{"formula": "Ga2O3 (amorphous)", "case": "Ga atom (bonded to 4 O at 1.85 to 1.89 Å) (the lower in coupling of 2 such), sample 1, generated by quenching, no defect introduced", "xc": "r2SCAN with semicore states", "remark": "such values missed their lab check; a learned potential made the glass", "⁷¹Ga quadrupolar coupling constant C_Q [MHz]": -13.5}
{"formula": "amorphous SiO2", "case": "reaction Si-O + H2 → Si-H + H-O of one molecule with one Si-O bond, mean over 3 typical bonds", "xc": "r2SCAN+rVV10", "remark": "this method missed its lab check on reaction energies; a learned potential made the glass", "E(product) − E(empty glass) − E(free molecule) [eV]": 1.50}
{"formula": "gas-phase reaction SbCl2(OMe) → SbCl2 + OMe", "xc": "ωB97M-V//PBE0-D3(BJ)", "remark": "not checked against measurements", "reaction enthalpy for bond cleavage at 298 K [kJ mol⁻¹]": 298.0, "Gibbs free energy of reaction at 298 K and 1 bar [kJ mol⁻¹]": 248, "Gibbs free energy of reaction at 500 K and 1 bar [kJ mol⁻¹]": 213, "Gibbs free energy of reaction at 700 K and 1 bar [kJ mol⁻¹]": 179}
{"formula": "amorphous In-Ga mixed oxide with a molar In-to-Ga ratio of 1:2", "case": "O atom (bonded to 2 In and 2 Ga; 3.72 Å from the defect) at interstitial H (charge -1; as H on metal; nearest metals In at 1.9 Å, In at 1.9 Å, Ga at 2.7 Å, Ga at 2.8 Å and Ga at 3.3 Å)", "xc": "LAK on r2SCAN geometries", "remark": "such values missed their lab check; a learned potential made the glass; usually not the lowest form at this charge; the sign means little, as η is near 1", "nuclear quadrupole coupling constant C_Q of ¹⁷O [MHz]": -2.87}
{"formula": "D513 Cu2Al3(11-20) with one adsorbed N atom per cell", "case": "simulation cell covering 142 Å² of surface", "xc": "r2SCAN meta-GGA", "mean length of the Al–N bonds joining the added atoms to the substrate [Å]": 1.89, "mean length of the Cu–N bonds joining the added atoms to the substrate [Å]": 1.96}
{"formula": "loss of one O atom from adsorbed CH2CO to the Ir(211) surface, leaving CH2C* and O*", "xc": "optB88-vdW//rev-vdW-DF2", "remark": "the same calculation in rev-vdW-DF2 missed its lab check", "reaction barrier measured from the adsorbed reactant [eV]": 0.63, "apparent activation energy relative to the gas-phase reactant [eV]": -1.54}
{"formula": "amorphous In-Ga mixed oxide with a molar In-to-Ga ratio of 3:1", "case": "In atom (bonded to 6 O; 3.09 Å from the defect) at interstitial H (charge -1; as a hydroxyl; nearest metals In at 2.4 Å, In at 2.5 Å, In at 2.6 Å, Ga at 2.9 Å and In at 2.9 Å)", "xc": "r2SCAN meta-GGA", "remark": "not checked against measurements; a learned potential made the glass; it may ionize in a larger cell; metals trap two of the electrons, and in HSE06 such forms are almost never as stable as charge +1; without the cell's charged background, about 0.2 eV higher per unit of positive charge; with the core hole its sign may differ", "initial-state In 1s core-level shift (CLS) from the mean In binding energy in the defect-free film [eV]": 0.16, "In 1s BE shift (initial state only, same atom, defective minus pristine) [eV]": 0.02}
{"formula": "HfSi(210) surface reaction CH3CH2CH2* → CH3CH2CH* + H* (Si-terminated slab, cell edges b < c < a)", "xc": "harmonic transition-state theory on optB88-vdW//rev-vdW-DF2", "remark": "the same calculation in rev-vdW-DF2 missed its lab check on barriers", "log10 of the rate constant of the forward reaction in s⁻¹ at 200 °C": 5.7, "log10 of the rate constant of the forward reaction in s⁻¹ at 300 °C": 6.9, "log10 of the rate constant of the forward reaction in s⁻¹ at 400 °C": 7.8, "log₁₀(k_−1/s⁻¹), reverse step, per site with θ = 1 for each reacting adsorbate, T = 300 °C": 3.6}
{"formula": "wurtzite BeO", "sg": "P6_3mc", "case": "F at the O position", "xc": "r2SCAN with HSE06 band edges", "remark": "the carriers may be the host's own; the host's gap may be too narrow; the carriers probably lie mostly on the host's atoms; this method missed its lab check", "transition level (+/−) above Ev [eV]": 7.98, "transition level (+/−) below Ec [eV]": 1.59}
{"formula": "pristine Cu(111)", "case": "reaction [C6H5S]* + HfCp(NMe2)3 → NMe2* + [C6H5S]Hf(C5H5)(NMe2)2 (HfCp(NMe2)3 = (cyclopentadienyl)tris(dimethylamido)hafnium) at a full inhibitor layer of benzenethiol (bound by PhSH → C6H5S* + ½ H2; 5.4 per nm²), 1.48 nm² slab cell, gas phase at 10 Pa", "xc": "transition-state theory on optB88-vdW//r2SCAN+rVV10", "remark": "not checked against measurements; a surface atom is drawn up, over an unknown barrier; an inhibitor lifts off the surface, over an unknown barrier; from a constrained structure, not a true saddle; the product can fall back, so it assumes a further step that takes 1 s; with estimated vibrations", "log10 of net reaction events per site per second at 150 °C, disregarding competing reactions": -14.6, "log10 of net reaction events per site per second at 250 °C, disregarding competing reactions": -14.7, "log10 of net reaction events per site per second at 350 °C, disregarding competing reactions": -12.5}
{"formula": "polar orthorhombic (Pca21) ZrO2 with N on 1.56% of the anion sites and F on 1.56% of the anion sites", "case": "fully relaxed Zr32O62NF supercell", "xc": "r2SCAN meta-GGA", "remark": "not checked against measurements", "a-axis lattice parameter [Å]": 5.287, "b-axis length [Å]": 5.076, "c [Å]": 5.105}
{"formula": "(-111) face of bare monoclinic HfO2", "case": "ordered monolayer of the thiol C6HF5S (R-SH → RS* + H*, R = pentafluorophenyl, H* on a surface anion), 2.29 × 10¹⁴ molecules/cm², 1 per cell", "xc": "r2SCAN+rVV10 on rev-vdW-DF2 geometries", "remark": "this kind of calculation missed its lab check; such changes were mostly too negative", "work function shift ΔΦ on coating (vacuum-level step, excluding band bending) [eV]": 0.21}
{"formula": "isolated slab with 8 metal-atom layers built from bulk ferroelectric Pca21 ZrO2 in the (110) orientation", "case": "c as the polar axis, unpassivated", "xc": "r2SCAN+rVV10", "remark": "not checked against measurements", "interlayer spacing between cation layers 1 and 2 (numbered from the surface, averaged over both faces) [Å]": 1.325, "interlayer spacing between cation layers 2 and 3 (numbered from the surface, averaged over both faces) [Å]": 2.216, "interlayer spacing between cation layers 3 and 4 (numbered from the surface, averaged over both faces) [Å]": 1.510, "interlayer spacing between cation layers 4 and 5 (numbered from the surface, averaged over both faces) [Å]": 2.123}
{"formula": "ZrO2:Mg (Pca2₁, 3.12% cation-site substitution, 1.56% of O sites vacant for charge balance)", "case": "epitaxially strained to the (001) plane of the polar phase at +3% biaxial strain, in its own lowest-energy orientation, single Zr31MgO63 SQS", "xc": "r2SCAN+rVV10", "effective coordination number (ECN) of Mg": 5.0, "mean bond length around Mg [Å]": 2.089, "effective coordination number (ECN) of Zr": 6.4, "mean bond length around Zr [Å]": 2.150, "effective coordination number (ECN) of O": 3.3, "mean bond length around O [Å]": 2.149}
{"formula": "MoP", "sg": "P-6m2", "case": "free-standing 1.11 nm thick (0001) film, 7 atomic layers, both faces P-terminated, 300 K, current along [11-20]", "xc": "RPBE on rescaled r2SCAN geometries", "remark": "not checked against measurements; very sensitive to the Fermi level", "width-normalised Sharvin conductance GSh/W [G₀/nm]": 4.23, "Sharvin conductance per unit area [×10¹⁵ S/m²]": 0.292, "specific ballistic conductance (G/A) divided by its bulk value": 0.484, "conductivity ratio σ/σ_bulk assuming equal, constant relaxation times": 0.279}
{"formula": "In-doped zinc-blende GaN (8.33% of cations replaced)", "case": "relaxed lattice parameters and positions (zero stress), one Ga44In4N48 SQS, no configurational averaging", "xc": "HSE06 on r2SCAN+rVV10 geometries", "remark": "not checked against measurements", "valence band offset relative to the wurtzite phase (anion-aligned) [eV]": 0.01, "lowest unoccupied level relative to that of the wurtzite phase, aligned at the anions [eV]": -0.19}
{"formula": "elementary step Al(CH3CH(CH2)CH3)2* + TaCl5* → Al(CH3CH(CH2)CH3)2Cl* + TaCl4* over Al3Ta(110) with Al termination", "xc": "harmonic transition-state theory on RPBE//rev-vdW-DF2", "remark": "a lower minimum lies just before the saddle", "log10(kf/s⁻¹) at 200 °C, per site at unit coverages": 7.9, "log10(kf/s⁻¹) at 300 °C, per site at unit coverages": 8.6, "log10(kf/s⁻¹) at 400 °C, per site at unit coverages": 9.1}
{"formula": "regular zinc-oxygen bond near the interface of amorphous SiO2 on amorphous InGaZnO4", "case": "0.6 Å into the amorphous SiO2 from interface 1, total charge 0, reaction: Zn-O + H2 → Zn-H + H-O", "xc": "r2SCAN + harmonic transition-state theory", "remark": "one path at one site in one model; only H's modes are counted; no tunnelling; not checked against measurements", "H/D KIE for the forward step at 125 °C": 1.1, "H/D KIE for the forward step at 400 °C": 1.5, "KIE (kH/kD) of the reverse reaction at 125 °C": 2.2, "KIE (kH/kD) of the reverse reaction at 400 °C": 1.8}
{"formula": "zinc-blende InP", "sg": "F-43m", "case": "Mn on In's site", "xc": "DD-RSH-CAM", "remark": "may be too deep; less sure for a partly filled d or f shell; this method missed its lab check", "acceptor level (0/−) above Ev [eV]": 0.25, "acceptor level (0/−) below Ec [eV]": 1.21, "measured": "InP (F-43m): defect level above the valence band = 0.21 eV (for Mn, acceptor, substitutional, temperature-dependent resistivity), defect level above the valence band = 0.25 eV (for Mn, acceptor, DLTS)"}
{"formula": "SiC", "sg": "P63mc", "case": "basal 90° Shockley partial, 4H polytype, Burgers vector 1/3⟨1-100⟩, line along ⟨11-20⟩, glide plane (0001), core structure: glide set, with the single-period reconstruction, dipole array with cores 19 Å apart", "xc": "r2SCAN meta-GGA", "remark": "this method missed its lab check", "core energy relative to the lowest-energy core structure in r2SCAN, average of the C and Si cores [eV/Å]": 0.076}
{"formula": "otherwise Cl-covered Si(001)-2×1", "case": "reaction Ge2H6(g) → GeH3* + GeH3* (dissociative adsorption) at the two atoms of one dimer (bare Si and bare Si), 2.36 nm² cell", "xc": "RPBE//r2SCAN+rVV10", "remark": "not checked against measurements", "ΔE_ads before reaction (negative if bound) [eV]": -0.07, "E(product) − E(separated reactants) [eV]": -1.49}
{"formula": "GaN", "sg": "P6_3mc", "case": "I1-type BSF on (0001), periodic images 49 Å apart", "xc": "HSE06 on r2SCAN geometries", "remark": "may be wrong, to judge by measurements", "theoretical BGN [eV]": 0.028, "valence band maximum relative to that of the perfect crystal [eV]": 0.013, "CBM shift relative to the perfect crystal [eV]": -0.016}
{"formula": "Mo(110) (clean) vs. a-HfO2 (6.7 OH nm⁻²)", "case": "initial uptake of tetrakis(dimethylamido)hafnium after the inhibitor pyridine (100 Pa; a full layer wherever it stays), precursor supplied at 10 Pa", "xc": "transition-state theory on r2SCAN+rVV10 (no better than guessing on published processes)", "remark": "this method missed its lab check on sticking probabilities; first steps on ideal surfaces, not a film's selectivity; one patch of a glass that a learned potential made; this approach missed its lab check on selectivity", "log10 of the ratio of the uptake rate on Mo(110) to that on HfO2 at 150 °C": -26.1, "log10 of the ratio of the uptake rate on Mo(110) to that on HfO2 at 250 °C": -23.0, "log10 of the ratio of the uptake rate on Mo(110) to that on HfO2 at 350 °C": -20.9}
{"formula": "amorphous AlN", "case": "reaction Al-N + HF → Al-F + H-N of one molecule with one Al-N bond, at one 2.09 Å bond picked for a low transition state, with the attacked Al bonded to 4 N, and the leaving N to 4 Al at angles of 107°, 107° and 130° to the bond, in the product", "xc": "r2SCAN+rVV10", "remark": "a learned potential made the glass; other bonds change too; the molecule falls apart with no barrier", "distance of the departing nitrogen atom from the attacked aluminum atom [Å]": 3.41, "distance between the attacked Al and the F of the molecule [Å]": 1.89, "interatomic distance between the reacting molecule's F and the migrating H [Å]": 2.10, "distance d(N–H) between the leaving and transferred atoms [Å]": 1.02}